We ran HSE06 on an O atom (bonded to 2 Si at 1.59 Å with an angle of 164°; 5.7 Å from the defect's centre; 5.9 Å into the amorphous SiO2 from the other interface) at interstitial H (charge +1; 4.8 Å into the amorphous SiO2 from the interface) in a stack of SiO2/Si(001) stack compressed biaxially by 1.5% (remark: one small model of the interface) and found that its ground-state IAO charge of O is -0.93 e. When ZrCl4 adsorbed on AlN(10-10) with one NH2 on each top Al and one H on each top N (non-dissociative adsorption, θ = 1.08 nm⁻²) is calculated with rev-vdW-DF2//r2SCAN+rVV10 (remark: not checked against measurements), the ΔE_ads (negative means binding) is -1.81 eV. When Ge on Zr's site next to La on Zr's site in monoclinic ZrO2 [P21/c] (charge -1, atom: O with 3 Zr at 2.03 to 2.10 Å, 3.0 Å from the defect) is calculated with HSE06 ΔSCF on r2SCAN geometries (remark: such values missed their lab check), the O 1s BE shift referenced to the same crystallographic site in the pristine host is -0.95 eV and the O 1s BE shift referenced to the mean over O sites in the pristine host is -0.70 eV. When an O atom (neighbours Ga at 1.82 Å (which has 4 O), Ga at 1.86 Å (4 O), In at 2.23 Å (6 O); 2.54 Å from the defect) at an O vacancy with one H 2.3 Å away (charge +1; as H on metal; the missing O was bonded to 1 In, 1 Ga and 2 Zn; the metals nearest to the vacant site are Ga at 2.0 Å, Zn at 2.2 Å, Zn at 2.4 Å, In at 3.0 Å and Ga at 3.1 Å) in InGaZnO4 in the amorphous state is calculated with r2SCAN (remark: not checked against measurements; a learned potential made the glass; without the cell's charged background, about 0.2 eV higher per unit of positive charge; with the core hole its sign may differ), the O 1s binding energy shift in the initial-state approximation, relative to the O mean in the pristine film is 0.38 eV and the initial-state O 1s core-level binding energy shift relative to the same atom in the defect-free structure is 0.66 eV. We ran r2SCAN+rVV10 on one Xe atom in TiSi2O6 in the amorphous state (at one cell's bottleneck, in a ring of 2 Ti, 4 Si and 6 O atoms, centred 1.86 Å from the nearest atom of the undisturbed glass, closest contact Xe to O 2.79 Å, at the transition state) (remark: a learned potential made the glass) and found that its highest harmonic frequency of the guest (host atoms fixed) is 180 cm-1 and its harmonic vibrational frequency of the guest's 2nd highest mode with the glass atoms frozen is 140 cm-1. When the band of the bend of CH bonded to two C and Mo (mixed with the bend of CH bonded to two C and two Mo; the 3rd highest in wavenumber of 6 such; 2 modes per cell) at the reacting site after the step aniline → NHPh* + H* (aniline dissociates at a bond to H) on Mo(110) with no preadsorbed species (A_cell = 1.1 nm²) is calculated with PBEsol (remark: not checked against measurements; the product may have lower forms), the infrared band strength per cell for out-of-plane polarisation is 0.1 km/mol. When one F atom captured by the Zr monovacancy in orthorhombic zirconium disilicide [No. 63] is calculated with PBEsol on rescaled r2SCAN geometries (remark: not checked against measurements), the log10 of the vacancy concentration per host atom required to trap 50% of the F at 100 °C is -22.0, the log10 of the vacancy concentration per host atom required to trap 50% of the F at 400 °C is -12.6 and the log10 of the vacancy concentration per host atom required to trap 50% of the F at 800 °C is -8.2. We ran HSE06 on r2SCAN geometries on the recoil ejection of HfF from the surface of amorphous HfO2 with 6.7 OH per nm², then modified (OH replaced by F: 1.7 per nm²) (kick along the outward normal to the group HfF as a whole, which has 5 Hf-O bonds to the surface and whose Hf lies 3.22 Å below the highest atom, 1.19 nm² cell at 0 K) (remark: not checked against measurements; a learned potential made the glass) and found that its rigid separation energy of neutral HfF from the surface (no atoms relaxed) is 19.84 eV. When HCOOH(ads) → CHOH(ads) + O(ads) on acetylacetonate-covered Ru(10-15) (1.8 ligands/nm²) (1.69 nm² cell, acac: acetylacetonate) is calculated with r2SCAN+rVV10//rev-vdW-DF2 (remark: the same calculation in rev-vdW-DF2 missed its lab check on clean surfaces' barriers; the barrier may be far too high, as the path may not begin at the reactant's lowest pose; the barrier may be too low, as DFT didn't follow the whole path; the clean surface was searched harder than the layer; the clean surface's value is doubtful; the clean surface's cell may differ in width), the transition-state energy relative to that on the clean surface, both referenced to the gas phase is -0.27 eV. We ran HSE06 ΔSCF on r2SCAN+rVV10 geometries on a C atom (bonded to H and C, and to Si of the surface) of intact adsorbed dicobalt hexacarbonyl tert-butylacetylene on bare (0001)-oriented β-Si3N4 surface (surface coverage 0.67 nm⁻²) (remark: not checked against measurements; the surface is metastable, as it has a lower form; partly dissociated, with a bond stretched by over 18%; at best metastable, as a reacted form is lower; a bond of the surface opens) and found that its core-level C 1s binding-energy shift (relative to C bonded to H, C and 2 Co in gaseous CCTBA) is -2.24 eV. We ran optB88-vdW//rev-vdW-DF2 on the dissociation of Ru(CH3C(CH)C(CH2)CH3)(CO)3* into Ru(CO)3* and CH3C(CH)C(CH2)CH3* on Al/Ru-terminated RuAl(110) (remark: the same calculation in rev-vdW-DF2 missed its lab check; the barrier may be far too high, as the path may not begin at the reactant's lowest pose) and found that its energy barrier for the surface reaction from the adsorbed initial state is 0.95 eV. When an interstitial Fe atom neighboring a substitutional In impurity in silicon-I (most stable geometry for each charge state) is calculated with r2SCAN (remark: one charge would lose its carrier to a band), the (0/+) defect level above the top of the valence band is -0.07 eV, the ∂(ε(+1/0) − E_VBM)/∂P is -9 meV/GPa and the d(EC − ET)/dp, +1/0 level is -8 meV/GPa.